Computed values

1. adsorbed N atom on Mo(110) in the presence of preadsorbed ethylcyclopentadienyl (2.3 nm⁻²), surface cell area 1.75 nm²: r²SCAN+rVV10//rev-vdW-DF2 (remark: the same calculation in rev-vdW-DF2 missed its lab check on clean surfaces; the clean surface's cell may differ in width) weakening of adsorption relative to the clean surface (positive if weaker) 0.01 eV
2. Ru(CH3C(CH)C(CH2)CH3) adsorbed on Ru/Si-terminated CsCl-type RuSi(110) precovered with 14.4 Si per nm², surface cell area 0.97 nm²: r²SCAN+rVV10//rev-vdW-DF2 (remark: the same calculation in rev-vdW-DF2 missed its lab check on clean surfaces; the surface itself rearranges; an adsorbed state may be short-lived; it binds differently on the clean surface) weakening of adsorption relative to the clean surface (positive if weaker) -1.37 eV
3. Ru(CH3NC(CH3)NCH2)(Me-amd)(CO)2 adsorbed on Ru(0001) precovered with 12.6 Si per nm², 1.59 nm² cell, Me-amd: N,N'-dimethylacetamidinate: optB88-vdW//rev-vdW-DF2 (remark: the same calculation in rev-vdW-DF2 missed its lab check on clean surfaces; the surface itself rearranges; the layer rearranges into a higher form than its reference, and a lower one may exist; an adsorbed state may be short-lived; the layer has a lower arrangement that the search missed; the search may have missed a lower arrangement of the layer; the clean surface was searched harder than the layer; it binds differently on the clean surface) weakening of adsorption relative to the clean surface (positive if weaker) 1.76 eV
4. adsorbed Ru(CO)₄ on the aluminum-terminated (100) surface of RuAl already bearing 7.4 CO per square nanometer, surface cell area 1.07 nm²: optB88-vdW//rev-vdW-DF2 (remark: the same calculation in rev-vdW-DF2 missed its lab check on clean surfaces; an adsorbed state may be short-lived; it may split as it lands) weakening of adsorption relative to the clean surface (positive if weaker) 0.58 eV
5. SiH₃CH₃ adsorbed on Si-terminated NbSi₂(101̄2) with 13.7 × 10¹⁴ atoms/cm² of predeposited Si, surface cell area 1.53 nm²: r²SCAN+rVV10//rev-vdW-DF2 (remark: the same calculation in rev-vdW-DF2 missed its lab check on clean surfaces; the layer has a lower arrangement that the search missed; it binds differently on the clean surface) weakening of adsorption relative to the clean surface (positive if weaker) 0.55 eV
6. SiHI₂ adsorbed on Si-terminated RhSi(011) (MnP type, axes b < a < c) carrying 12.6 preadsorbed Si per nm², surface cell area 1.58 nm²: r²SCAN+rVV10//rev-vdW-DF2 (remark: the same calculation in rev-vdW-DF2 missed its lab check on clean surfaces; an adsorbed state may be short-lived; the search may have missed a lower arrangement of the layer) weakening of adsorption relative to the clean surface (positive if weaker) 0.86 eV
7. H₂O₂ on CH₂CHCH₂-precovered Rh(111) (3.0 CH₂CHCH₂/nm²), surface cell area 1.01 nm²: rev-vdW-DF2 (remark: this method missed its lab check on clean surfaces; an adsorbed state may be short-lived) weakening of adsorption relative to the clean surface (positive if weaker) 0.04 eV
8. Ir(EtCp)(cod) adsorbed on Ir(211) precovered with 7.7 NH per nm², 1.82 nm² cell, cod: 1,5-cyclooctadiene: RPBE//rev-vdW-DF2 (remark: the same calculation in rev-vdW-DF2 missed its lab check on clean surfaces; an adsorbed state may be short-lived; an adsorbate's ring lies on the surface, and has nearly left its metal; it binds differently on the clean surface) weakening of adsorption relative to the clean surface (positive if weaker) 1.19 eV
9. SiH₃Cl on the Si-terminated (110) surface of Mo₃Si precovered with 17.7 F/nm², surface cell area 1.35 nm²: rev-vdW-DF2 (remark: this method missed its lab check on clean surfaces; the surface itself rearranges; it binds differently on the clean surface) weakening of adsorption relative to the clean surface (positive if weaker) 1.31 eV
10. SiH₄ adsorbed on (112)-oriented, Si-terminated tetragonal WSi₂ after prior adsorption of 18.5 W atoms/nm², surface cell area 1.24 nm²: r²SCAN+rVV10//rev-vdW-DF2 (remark: the same calculation in rev-vdW-DF2 missed its lab check on clean surfaces; an adsorbed state may be short-lived; it may split as it lands; the layer is metastable; it binds differently on the clean surface) weakening of adsorption relative to the clean surface (positive if weaker) -2.85 eV
11. NiCp(NO) adsorbed on Ni-terminated δ-Ni2Si(100) (axes b < a < c) precovered with 5.7 CH3 per nm², surface cell area 1.05 nm²: r²SCAN+rVV10//rev-vdW-DF2 (remark: the same calculation in rev-vdW-DF2 missed its lab check on clean surfaces; the layer rearranges into a higher form than its reference, and a lower one may exist; an adsorbate's ring lies on the surface, and has nearly left its metal; it binds differently on the clean surface) weakening of adsorption relative to the clean surface (positive if weaker) 1.51 eV
12. Ti(CH₃)Cl₃ adsorbed on Al-terminated Al₃Ti(110) with 17.1 × 10¹⁴ atoms/cm² of predeposited Al, surface cell area 1.4 nm²: optB88-vdW//rev-vdW-DF2 (remark: the same calculation in rev-vdW-DF2 missed its lab check on clean surfaces; the clean surface was searched harder than the layer; it binds differently on the clean surface) weakening of adsorption relative to the clean surface (positive if weaker) 1.66 eV
13. Si2H6 adsorbed on Si-terminated TaSi2(10-12) precovered with 9.2 Cl per nm², 1.53 nm² cell: optB88-vdW//rev-vdW-DF2 (remark: the same calculation in rev-vdW-DF2 missed its lab check on clean surfaces; the surface itself rearranges; the layer rearranges into a lower form than its reference; it may split as it lands; an adsorbate has partly split; may include a further rebuilding of the surface; the layer is metastable; it binds differently on the clean surface) weakening of adsorption relative to the clean surface (positive if weaker) 0.78 eV
14. Si₂H₆_ad on the CoSi(100) facet terminated by both Co and Si and already bearing PF₃ at a surface density of 4.3 nm⁻², surface cell area 1.17 nm²: optB88-vdW//rev-vdW-DF2 (remark: the same calculation in rev-vdW-DF2 missed its lab check on clean surfaces; an adsorbed state may be short-lived; it may split as it lands) weakening of adsorption relative to the clean surface (positive if weaker) 0.88 eV
15. atomic H adsorbed on Si-terminated CoSi2(111) precovered with 6.1 Si per nm², 1.49 nm² cell: RPBE//rev-vdW-DF2 (remark: the same calculation in rev-vdW-DF2 missed its lab check on clean surfaces; the surface itself rearranges; the clean surface's cell may differ in width) weakening of adsorption relative to the clean surface (positive if weaker) -0.16 eV
16. adsorbed Al(CH₃)₂ on iPr-dad-precovered (1.2 nm⁻²) Al/Ni-terminated NiAl(110), 1.64 nm² cell, iPr-dad: 1,4-diisopropyl-1,4-diazabutadiene: optB88-vdW//rev-vdW-DF2 (remark: the same calculation in rev-vdW-DF2 missed its lab check on clean surfaces; the clean surface's cell may differ in width) weakening of adsorption relative to the clean surface (positive if weaker) -0.17 eV